When Ti₂Nb₅(110) surface (#12) (9.0 Å film) is calculated with DFT (PBE), the computed E_gap is 0.00 eV.